{"formula": "V3Co2Pt2", "sg": "No. 65", "xc": "r2SCAN", "saturation magnetic polarisation Js [T]": 0.023, "spin polarization at the Fermi level [%]": 22}
{"formula": "ZnFe(O2)F5", "sg": "No. 74", "xc": "r²SCAN+U", "saturation magnetic polarisation Js [T]": 0.19}
{"formula": "LiAg2PbF8", "sg": "P1", "xc": "r2SCAN", "saturation magnetic polarisation Js [T]": 0.072}
{"formula": "Co(O2)F2", "sg": "No. 13", "xc": "r²SCAN+U+rVV10", "saturation magnetic polarisation Js [T]": 0.51}